First-principles data

PBEsol predicts that Bi2FeAlO6 (R3) (+3% biaxial strain in the (0001) plane) (remark: not the ground state; doubtful: two programs disagree under PBEsol) has a mean electron effective mass of 4.49 electron masses.

r2SCAN gives SnCSi2O8 (Imm2) (at 5 GPa) a mean electron effective mass of 0.42 electron masses.

GLLB-SC gives inverse spinel magnesium gallate (Imma) (-0.8% uniaxial strain along [010]) a mean electron effective mass of 0.32 electron masses.

PBE+U predicts that BST50 (BaSrTi2O6) (R3m) has a mean electron effective mass of 0.88 electron masses.

PBE predicts that Pb6OS5 (C2/m) (remark: doubtful) has a mean electron effective mass of 0.13 electron masses.

PBE predicts that HfZrSi2O8 (I-4m2) (+0.5% biaxial strain in the (110) plane) (remark: doubtful) has a mean electron effective mass of 1.97 electron masses.

PBEsol predicts that YScSi2O7 (C2) (+0.8% biaxial strain in the (100) plane) has a mean electron effective mass of 1.93 electron masses.

PBE predicts that α-quartz silica (+1.2% biaxial strain in the (0001) plane) has a mean electron effective mass of 0.50 electron masses. In the lab, SiO2 (amorphous) shows an electron mass of 0.5 m_e (film, tunnelling effective mass, thermally grown thin oxide, Fowler-Nordheim tunnelling).

PBE+D3(BJ) gives β-magnesium arsenide (P-3m1) (-1% biaxial strain in the (10-10) plane) (remark: doubtful: the k-points may have missed a band edge, or a crossing of bands) a mean electron effective mass of 0.08 electron masses.

PBE gives sodium niobate (NaNbO3) (Amm2) (-3% uniaxial strain along [010], other dimensions held) a mean electron effective mass of 0.47 electron masses.

PBE predicts that the lanthanum tungsten oxide La2WO6 (I-42m) (remark: doubtful) has a mean electron effective mass of 3.66 electron masses.

LDA gives the cadmium zinc chloride Cd2ZnCl6 (C2/m) (+1.6% biaxial strain in the (010) plane) a mean electron effective mass of 0.33 electron masses.

PBE gives rock salt barium sulfide (+1.5% biaxial strain in the (001) plane, other dimensions held) (remark: doubtful) a mean electron effective mass of 0.45 electron masses.

LDA predicts that the lanthanum yttrium lutetium oxide La2YLuO6 (P3m1) has a mean electron effective mass of 1.30 electron masses.

rev-vdW-DF2 predicts that PAsO4 (Pnma) (-1% biaxial strain in the (100) plane) has a mean electron effective mass of 1.16 electron masses.

PBEsol predicts that hexagonal germania (+2% biaxial strain in the (0001) plane) has a mean electron effective mass of 0.41 electron masses.